| compound | system | theory | remark | result |
|---|---|---|---|---|
| gas-phase reaction NCCHO → HCN + CO | - | ωB97M(2)//PBE0-D3(BJ) | not checked against measurements | reaction enthalpy at 298 K -32.0 kJ/mol |
| the gas-phase reaction InEt2(hmds) + HF → InEtF(hmds) + C2H6 | hmds: bis(trimethylsilyl)amido | r2SCAN-D4//PBE0-D3(BJ) | not checked against measurements | reaction enthalpy at 298 K -116.8 kJ/mol |
| the gas-phase reaction Sc(MeCp)3 + H2O → Sc(MeCp)2(OH) + MeCpH | - | CCSD(T)//PBE0-D3(BJ) | not checked against measurements | reaction enthalpy at 298 K -40.9 kJ/mol |
| gas-phase reaction between BBr<sub>3</sub> and SiCl<sub>3</sub> yielding BBr<sub>2</sub> and SiBrCl<sub>3</sub> by abstraction | - | ωB97M-V//ωB97X-D3(BJ) | - | reaction enthalpy at 298 K 32.1 kJ/mol; Gibbs energy of reaction at 100 °C and 1 bar 30.7 kJ/mol; Gibbs energy of reaction at 200 °C and 1 bar 30.4 kJ/mol; Gibbs energy of reaction at 300 °C and 1 bar 30.0 kJ/mol; Gibbs energy of reaction at 400 °C and 1 bar 29.7 kJ/mol |
| oxidative addition reaction CuI + SiH<sub>2</sub>Cl<sub>2</sub> → Cu(SiH<sub>2</sub>Cl)ClI in the gas phase | - | r2SCAN-D4//ωB97X-D3(BJ) | the same calculation in ωB97M-V missed its lab check on transition metals' reaction enthalpies; a species has a lower, rearranged form; a species is a high-lying triplet, not what would really form | reaction enthalpy at 298 K 129.3 kJ/mol |
| the gas-phase reaction Mg(OEt)2 + H2O → Mg(OH)(OEt) + EtOH | - | r2SCAN-D4//PBE0-D3(BJ) | not checked against measurements | reaction enthalpy at 298 K 1.2 kJ/mol |
| gas-phase reaction MoHBr5 → MoBr4 + HBr | - | r2SCAN-D4//PBE0-D3(BJ) | not checked against measurements | reaction enthalpy at 298 K -83.6 kJ/mol |
| gas-phase reaction MoO2Br2 + Si(NH2)(OSiH3)3 → MoO2(NHSi(OSiH3)3)Br + HBr | second reactant: a molecular model of an amino group on oxide; surface modeled: silicon oxynitride | ωB97M-V//ωB97X-D3(BJ) | not checked against measurements | reaction enthalpy at 298 K 23.7 kJ/mol; Gibbs energy of reaction at 100 °C and 1 bar 44.6 kJ/mol; Gibbs energy of reaction at 200 °C and 1 bar 50.6 kJ/mol; Gibbs energy of reaction at 300 °C and 1 bar 56.6 kJ/mol; Gibbs energy of reaction at 400 °C and 1 bar 62.6 kJ/mol |
| the gas-phase reaction CH3NCHC(CH2)OH → CH2CCHNCH2 + H2O | - | PBE0-D3(BJ) | not checked against measurements | reaction enthalpy at 298 K 163.6 kJ/mol; reaction entropy at 298 K and 1 bar 163 J/(mol K) |
| the gas-phase reaction WF5 + SiH4 → WHF4 + SiH3F | - | r2SCAN-D4//PBE0-D3(BJ) | not checked against measurements | reaction enthalpy at 298 K -17.3 kJ/mol |
| gas-phase reaction SiH2I2 → SiHI2 + H | - | RPBE//PBE0-D3(BJ) | not checked against measurements | reaction enthalpy at 298 K 325.5 kJ/mol |
| gas-phase reaction La(OiPr)3 + H2O → La(OH)(OiPr)2 + iPrOH | - | ωB97M(2)//PBE0-D3(BJ) | not checked against measurements | reaction enthalpy at 298 K 9.2 kJ/mol |
| gas-phase reaction ZnH(iPr) → Zn + C3H8 | - | PBE0-D3(BJ) | not checked against measurements | reaction enthalpy at 298 K -54.3 kJ/mol; reaction entropy at 298 K and 1 bar 102 J/(mol K) |
| the gas-phase abstraction CuI + SiH3 → Cu + SiH3I | - | r2SCAN-D4//ωB97X-D3(BJ) | the same calculation in ωB97M-V missed its lab check on transition metals' reaction enthalpies | reaction enthalpy at 298 K -26.2 kJ/mol |
| gas-phase reaction SiCl3(CH2CH2CH3) + Si(OSiH3)3 → SiCl2(CH2CH2CH3) + SiCl(OSiH3)3 | second reactant: a molecular model of an E′ centre, which is a threefold Si with an unpaired electron; surface modeled: silica | r2SCAN-D4//ωB97X-D3(BJ) | not checked against measurements | reaction enthalpy at 298 K -29.4 kJ/mol |
| gas-phase reaction Zn(OMe)2 + HF → ZnF(OMe) + MeOH | - | PBE0-D3(BJ) | not checked against measurements | reaction enthalpy at 298 K -35.8 kJ/mol; reaction entropy at 298 K and 1 bar 15 J/(mol K) |
| gas-phase reaction MoOCl3 + SiH4 → Mo(O)HCl2 + SiH3Cl | - | ωB97M(2)//PBE0-D3(BJ) | not checked against measurements | reaction enthalpy at 298 K 9.0 kJ/mol |
| the gas-phase reaction SiMe(NMe2)3 + H2O → SiMe(NMe2)2(OH) + HNMe2 | - | ωB97M-V//PBE0-D3(BJ) | not checked against measurements | reaction enthalpy at 298 K -42.4 kJ/mol; Gibbs energy of reaction at 298 K and 1 bar -51 kJ/mol; Gibbs energy of reaction at 500 K and 1 bar -58 kJ/mol; Gibbs energy of reaction at 700 K and 1 bar -65 kJ/mol |
| gas-phase reaction Ru(chd)(CO)2 + cyclo[NHSiH2NHSiH2] → RuH(cyclo[NSiH2NHSiH2])(chd)(CO)2 | second reactant: a molecular model of a silazane ring of two Si; surface modeled: silicon nitride; chd: 1,3-cyclohexadiene | ωB97M-V//ωB97X-D3(BJ) | not checked against measurements; the pair has a much lower bound form, so the molecule may stay on the site instead; a structure keeps a stray imaginary mode; the path may end in a higher isomer of the product | reaction enthalpy at 298 K 13.5 kJ/mol; Gibbs energy of reaction at 100 °C and 1 bar 78.6 kJ/mol; Gibbs energy of reaction at 200 °C and 1 bar 97.2 kJ/mol; Gibbs energy of reaction at 300 °C and 1 bar 115.6 kJ/mol; Gibbs energy of reaction at 400 °C and 1 bar 134.1 kJ/mol |
| the gas-phase addition Nb((CH3)3CN)(N(CH3)2)3 + HCl → Nb((CH3)3CNH)(N(CH3)2)3Cl | - | PW6B95-D3(BJ)//ωB97X-D3(BJ) | not checked against measurements | reaction enthalpy at 298 K -122.1 kJ/mol |
| the gas-phase oxidative addition RhCl(CO)2 + SiH2Cl2 → Rh(SiH2Cl)Cl2(CO)2 | - | r2SCAN-D4//ωB97X-D3(BJ) | the same calculation in ωB97M-V missed its lab check on transition metals' reaction enthalpies | reaction enthalpy at 298 K -44.9 kJ/mol |
| gas-phase reaction AsH2(OiPr) → AsH3 + Me2CO | - | r2SCAN-D4//PBE0-D3(BJ) | not checked against measurements | reaction enthalpy at 298 K 19.6 kJ/mol |
| gas-phase reaction SiCl3(CH2CH2CH3) + Si(OCH3)(OSiH3)3 → SiCl2(OCH3)(CH2CH2CH3) + SiCl(OSiH3)3 | second reactant: a molecular model of a methoxy group; surface modeled: silica | CCSD(T)//ωB97X-D3(BJ) | not checked against measurements | reaction enthalpy at 298 K -5.6 kJ/mol |
| gas-phase reaction Sn(NEt2)4 → SnH(NEt2)3 + EtN=CHMe | - | PBE0-D3(BJ) | not checked against measurements | reaction enthalpy at 298 K 81.4 kJ/mol; reaction entropy at 298 K and 1 bar 207 J/(mol K) |